DFT results

SnTa<sub>2</sub>Se<sub>4</sub> (#166) by optB86b-vdW -> total magnetic moment per atom 0.00 μB/atom
GaAl<sub>3</sub>As<sub>4</sub> (#156) by r2SCAN+rVV10 -> total magnetic moment per atom 0.00 μB/atom
KMgI<sub>3</sub> (#62) by r2SCAN+rVV10 -> total magnetic moment per atom 0.00 μB/atom
Si<sub>5</sub>As<sub>6</sub>H<sub>2</sub> (#217) by r2SCAN -> total magnetic moment per atom 0.00 μB/atom
MgAuZn (#129) by r2SCAN -> total magnetic moment per atom 0.00 μB/atom
GdB<sub>2</sub> (gadolinium diboride) (#191) by r2SCAN -> total magnetic moment per atom 2.47 μB/atom
K<sub>4</sub>ZrTe<sub>4</sub> (#14) by r2SCAN -> total magnetic moment per atom 0.00 μB/atom
BeGeN<sub>2</sub> (#26) by r2SCAN -> total magnetic moment per atom 0.00 μB/atom
Hg<sub>3</sub>SnF<sub>6</sub> (#12) by B3LYP -> total magnetic moment per atom 0.00 μB/atom
BeAsP (C2/c) by HSE06 -> total magnetic moment per atom 0.00 μB/atom
CaAlGe (#189) by r2SCAN -> total magnetic moment per atom 0.00 μB/atom
C15 TiFe<sub>2</sub> (#227) by r2SCAN -> total magnetic moment per atom 1.13 μB/atom
Fe<sub>7</sub>Ga (#229) by r2SCAN -> total magnetic moment per atom 2.25 μB/atom
InTe2 (P-3m1) by r2SCAN+rVV10 -> total magnetic moment per atom 0.00 μB/atom
Ba2V2O5 (P4/mmm) by r2SCAN -> total magnetic moment per atom 0.00 μB/atom
Bi<sub>4</sub>In<sub>8</sub>Ga<sub>4</sub>O<sub>21</sub> (#8) by r2SCAN -> total magnetic moment per atom 0.00 μB/atom
ZrMo2O8 (P-31c) by r2SCAN+rVV10 -> total magnetic moment per atom 0.00 μB/atom
As<sub>2</sub>Te<sub>2</sub>Se (#14) by r2SCAN+D4 -> total magnetic moment per atom 0.00 μB/atom
AcZnAsO (#63) by HSE06 -> total magnetic moment per atom 0.00 μB/atom
CsMgI<sub>3</sub> (cesium magnesium iodide) (#194) by r2SCAN+rVV10 -> total magnetic moment per atom 0.00 μB/atom
CaScAlSi<sub>2</sub> (#62) by r2SCAN -> total magnetic moment per atom 0.00 μB/atom
Lu<sub>2</sub>CrSbO<sub>7</sub> (#91) by r2SCAN+U (remark: the magnetic order is undecided) -> total magnetic moment per atom 0.27 μB/atom
Hg2WO4 (C2/c) by r2SCAN+U -> total magnetic moment per atom 0.00 μB/atom
Cu2CdP8 (C2/c) by r2SCAN+rVV10 -> total magnetic moment per atom 0.00 μB/atom
Ca5Mg4V6O24 (I4122) by r2SCAN+U -> total magnetic moment per atom 0.00 μB/atom
NiPt2Sn4 (R-3m) by r2SCAN -> total magnetic moment per atom 0.00 μB/atom
MgP<sub>4</sub>Te (#31) by r2SCAN+rVV10 -> total magnetic moment per atom 0.00 μB/atom
Te2Se (C2) by r2SCAN+D3 -> total magnetic moment per atom 0.00 μB/atom
Pd2BeSi (P21) by r2SCAN -> total magnetic moment per atom 0.00 μB/atom
Y<sub>2</sub>S<sub>3</sub> (yttrium(III) sulfide) (#70) by r2SCAN+rVV10 -> total magnetic moment per atom 0.00 μB/atom
TlAu3Ga2O6 (P63/mcm) by r2SCAN -> total magnetic moment per atom 0.00 μB/atom
Mg<sub>16</sub>Cr<sub>3</sub>S<sub>19</sub> (#139) by r2SCAN (remark: the magnetic order is undecided) -> total magnetic moment per atom 0.11 μB/atom